Task: estimate the r²SCAN+rVV10 result for a vacuum-separated HfO2 (111) slab containing 5 cation layers and constructed from the monoclinic structure (space group P21/c) (with 2 NH in place of 2 O per face in a 49 Å² surface unit cell) (remark: not checked against measurements).
Answer: mean bond length of surface oxygen with 3 cation neighbours 2.15 Å, avg. Bader charge of surface O (CN = 3) -1.34 e, mean bond length of surface oxygen with 4 cation neighbours 2.20 Å and avg. Bader charge of surface O (CN = 4) -1.33 e

Q: What does r²SCAN+rVV10 give for a T-phase (P42/nmc) ZrO2 (101) film with 10 layers of metal ions and vacuum on both sides (indices in the a, b, c = 3.6, 3.6, 5.2 Å setting, adsorbate-free) (remark: not checked against measurements)?
A: The mean bond length of surface oxygen with 3 cation neighbours is 2.24 Å, the avg. Bader charge of surface O (CN = 3) is -1.34 e, the mean bond length of surface oxygen with 4 cation neighbours is 2.21 Å and the avg. Bader charge of surface O (CN = 4) is -1.34 e.

Task: estimate the r²SCAN+rVV10 result for a T-phase (P42/nmc) Hf0.5Zr0.5O2 (101) film with 5 layers of metal ions and vacuum on both sides (indexed on a 3.6 × 3.6 × 5.2 Å cell, Hf and Zr in alternate planes, with 1 × (3 O replaced by 2 N) on each face per 45 Å² cell) (remark: not checked against measurements; it may have no barrier to the lower form; only metastable).
Answer: ⟨M–O⟩ bond length of 3-coordinated O at the higher-vacuum-level termination 2.20 Å, mean net atomic charge from Bader analysis for oxygen bonded to 3 cations at the surface with the higher vacuum energy level -1.36 e, ⟨M–O⟩ bond length of 4-coordinated O at the higher-vacuum-level termination 2.17 Å and mean net atomic charge from Bader analysis for oxygen bonded to 4 cations at the surface with the higher vacuum energy level -1.34 e